DFT results

We ran DFT (PBE) on a neutral oxygen vacancy defect (Va_O) in karelianite (vanadium(III) oxide) (40-atom supercell) and found that its near-Fermi-level density of states (DOS, window half-width ≈ 0.4 eV) is 0.859 states/eV per atom, its net spin magnetization integrated over the cell is 0.004 Bohr magnetons and its largest atomic spin magnetic moment is 1.125 Bohr magnetons.
We ran GFN1-xTB (tight binding) on WNbSe4 [P-6m2] and found that its near-Fermi-level density of states (DOS, window half-width ≈ 0.4 eV) is 0.548 states/eV per atom.
We ran DFT (PBE) on VWS3Se [P3m1] and found that its near-Fermi-level density of states (DOS, window half-width ≈ 0.4 eV) is 0.256 states/eV per atom, its spin polarization near the Fermi level is -16.31 % and its largest atomic spin magnetic moment is 0.938 Bohr magnetons.
When a neutral oxygen interstitial defect (O_i) in Co2NiSi6 [P-3m1] (36-atom supercell) is calculated with DFT (PBEsol), the near-Fermi-level density of states (DOS, window half-width ≈ 0.4 eV) is 0.244 states/eV per atom.
We ran DFT (LDA) on a neutral fluorine interstitial defect (F_i) in PbSiGe2 [P-4m2] (32-atom supercell) and found that its near-Fermi-level density of states (DOS, window half-width ≈ 0.4 eV) is 0.186 states/eV per atom.
We ran DFT (PBEsol) on a neutral H vacancy (4-fold site) in TiNbH4 [R-3m] (24-atom cell) and found that its near-Fermi-level density of states (DOS, window half-width ≈ 0.4 eV) is 0.420 states/eV per atom.
When alpha-tin is calculated with DFT (PBEsol), the near-Fermi-level density of states (DOS, window half-width ≈ 0.4 eV) is 0.089 states/eV per atom.
We ran PBE+D3(BJ) on substitutional antimony on the bismuth site (Sb_Bi) in anti-ThCr2Si2-type BiLa2O2 (substituted fraction x = 1/5) and found that its near-Fermi-level density of states (DOS, window half-width ≈ 0.4 eV) is 0.162 states/eV per atom.